Calculated properties

LAK ΔSCF on r2SCAN geometries gives an O atom (neighbours In at 2.12 Å (which has 6 O), In at 2.13 Å (5 O), In at 2.17 Å (6 O), In at 2.17 Å (6 O)) in amorphous In2O3 (defect-free, quenched sample 6) (remark: not checked against measurements; a learned potential made the glass) an oxygen 1s core-level binding energy minus its mean value in the film without defects of 0.00 eV.

PBEsol ΔSCF on r2SCAN+rVV10 geometries gives an O atom (bonded to C) of intact adsorbed tricarbonyl(1,3-cyclohexadiene)ruthenium on W(110) (clean surface) (adsorbed at a surface density of 0.88 × 10¹⁴ per cm²) (remark: not checked against measurements; partly dissociated, with a bond stretched by over 18%; a charge-transfer final state, so the main line may lie higher) a core-level O 1s binding-energy shift (relative to O bonded to C in gaseous Ru(chd)(CO)3, after adding the adsorbate-free surface's work function) of -1.73 eV.

LAK ΔSCF on r2SCAN geometries gives an O atom (neighbours Ga at 1.85 Å (which has 4 O), Zn at 1.95 Å (5 O), Zn at 2.08 Å (5 O), Zn at 2.43 Å (4 O); 2.82 Å from the defect) at an O vacancy holding two H (charge 0; as two H on metals; the missing O was bonded to 2 In, 1 Ga and 1 Zn; nearest metals In at 2.0 Å, In at 2.2 Å, Ga at 2.3 Å, Zn at 2.8 Å and Ga at 3.3 Å) in a-InGaZnO (In:Ga:Zn = 3:1:2) (remark: not checked against measurements; a learned potential made the glass; includes a lasting rearrangement of the glass) an oxygen 1s core-level binding energy minus its mean value in the film without defects of 0.14 eV.

HSE06 ΔSCF predicts that an O atom (bonded to 2 Si at 1.63 to 1.64 Å with an angle of 149°; 1.6 Å from the defect's centre; 0.7 Å into the Si from the interface) at a Si dangling bond (backed by two Si and one O) (charge 0; spin moment 1 μB; 1.3 Å into the Si from the interface) in a stack of SiO2 on Si(001) (remark: atoms' shifts narrowly missed their lab check; one small model of the interface; the mean of any spin-split line; includes this model's interface dipole) has an oxygen 1s binding energy minus its average over the interior of the amorphous SiO2 lacking the defect of -1.54 eV.

HSE06 ΔSCF on r2SCAN geometries gives an O atom (neighbours Ga at 1.88 Å (which has 5 O), Zn at 1.94 Å (5 O), Zn at 2.03 Å (4 O), In at 2.31 Å (6 O); 2.54 Å from the defect) at interstitial H (charge -1; as H on metal; nearest metals Zn at 1.7 Å, Zn at 1.9 Å, In at 2.3 Å, Ga at 2.4 Å and Zn at 3.1 Å) in a-InGaZnO (In:Ga:Zn = 5:1:3) (remark: not checked against measurements; a learned potential made the glass; usually not the lowest form at this charge; without the cell's charged background, about 0.2 eV higher per unit of positive charge) an oxygen 1s core-level binding energy minus its mean value in the film without defects of -0.32 eV.

r2SCAN ΔSCF predicts that an O atom (neighbours Ga at 1.83 Å (which has 4 O), Ga at 1.89 Å (5 O), Ga at 2.14 Å (5 O); 1.59 Å from the defect) at an O vacancy (charge +2; the missing O was bonded to 3 Ga; nearest metals Ga at 1.4 Å, Ga at 2.0 Å, Ga at 2.3 Å, Ga at 2.7 Å and Ga at 3.3 Å) in amorphous Ga2O3 (remark: not checked against measurements; a learned potential made the glass; without the cell's charged background, about 0.2 eV higher per unit of positive charge) has an oxygen 1s core-level binding energy minus its mean value in the film without defects of -0.68 eV.

r2SCAN ΔSCF gives an O atom (neighbours Ga at 1.97 Å (which has 5 O), In at 2.24 Å (4 O), In at 2.24 Å (6 O), In at 2.28 Å (5 O); 2.61 Å from the defect) at an O vacancy (charge 0; the missing O was bonded to 3 In and 1 Ga; nearest metals In at 1.7 Å, In at 2.0 Å, Ga at 2.4 Å, In at 2.7 Å and In at 3.6 Å) in amorphous In-Ga oxide (In:Ga = 3:1) (remark: not checked against measurements; a learned potential made the glass) an oxygen 1s core-level binding energy minus its mean value in the film without defects of 0.26 eV.

LAK ΔSCF on r2SCAN geometries gives an O atom (of a hydroxyl; neighbours Ga at 1.90 Å (which has 4 O), Ga at 2.04 Å (5 O); H at 0.982 Å; 0.98 Å from the defect) at interstitial H (charge +1; as a hydroxyl; nearest metals Ga at 2.3 Å, Ga at 2.4 Å, Ga at 2.6 Å, Zn at 2.6 Å and Ga at 3.1 Å) in a-Ga-Zn-O (cation ratio Ga:Zn = 5:1) (remark: a learned potential made the glass; without the cell's charged background, about 0.2 eV higher per unit of positive charge) an oxygen 1s core-level binding energy minus its mean value in the film without defects of 1.72 eV.